* BiCaBa [P4/nmm, #129]: PET-MAD-S 1.6 (machine-learned potential) bulk modulus 26 GPa
* L12 Rh$_3$V, +0.8% biaxial strain in the (111) plane: r²SCAN density of states within about 0.2 eV of the Fermi level 0.567 states/eV per atom, mean Fermi velocity 5.024 10⁵ m/s, energy relative to the unstrained cell 3.218 meV/atom, mean in-plane stress, positive in tension 4.792 GPa
* Ca4HfPtO8 [P2/m], -4.5% biaxial strain in the (010) plane, other dimensions held: r²SCAN median energy of the optical transitions 8.664 eV, energy relative to the unstrained cell 58.70 meV/atom, mean in-plane stress, positive in tension -17.49 GPa
* Al$_3$N$_2$As [I$\bar{4}$m2, #119]: r²SCAN-L density of states within about 0.2 eV of the Fermi level 0.059 states/eV per atom
* CaSnC2O6 [R-3]: PBEsol elastic constant C13 61.05 GPa, elastic constant C33 75.24 GPa, elastic constant C44 27.84 GPa, Poisson's ratio (Hill average) 0.354, longitudinal speed of sound in a polycrystal 5.541 km/s, transverse speed of sound in a polycrystal 2.634 km/s
* Pt$_3$SnS$_8$ [P$\bar{3}$m1, #164]: r²SCAN-L (remark: doubtful: it includes the strain energy of another functional's geometry) energy of formation -0.44 eV per atom
* GeSi$_{13}$ [Cm, #8], +1.6% uniaxial strain along [010], other dimensions held: PET-OMAD-S (machine-learned potential) energy relative to the unstrained cell 2.444 meV/atom, uniaxial stress, positive in tension 2.420 GPa
* ZrTe2 [P63mc], +3.6% uniaxial strain along [11-20]: LDA density of states within about 0.2 eV of the Fermi level 0.331 states/eV per atom
* Ni$_7$Rh [Fm$\bar{3}$m, #225], -0.8% biaxial strain in the (001) plane: r²SCAN volume 11.0 Å³ per atom
* VNbAl$_2$O$_8$ [Pmma, #51], +1.2% biaxial strain in the (001) plane: PET-MAD-S 1.6 (machine-learned potential) energy relative to the unstrained cell 1.325 meV/atom, mean in-plane stress, positive in tension 1.541 GPa
* HgSn$_3$STe$_3$ [R3m, #160]: PBEsol volume 27.9 Å³ per atom
* SnBa [P6$_3$/mmc, #194]: PBEsol (remark: doubtful) density of states within about 0.2 eV of the Fermi level 1.130 states/eV per atom, mean Fermi velocity 3.745 10⁵ m/s
* Ni$_2$Rh$_4$Ti$_2$B [I4/mmm, #139]: r²SCAN density of states within about 0.2 eV of the Fermi level 0.638 states/eV per atom
* HfNi$_6$Ge$_4$ [P$\bar{6}$m2, #187]: PBEsol lowest optical phonon at the zone centre (negative if imaginary) 75.93 cm⁻¹
* SnCaSb$_2$O$_8$ [C2/m, #12]: SevenNet-l3i5+D3(BJ) (machine-learned potential) (remark: without LO-TO splitting) top optical phonon 748 cm⁻¹
* Au$_5$Fe$_3$ [P2/m, #10]: r²SCAN (remark: not the ground state) net moment 0.00 μB per atom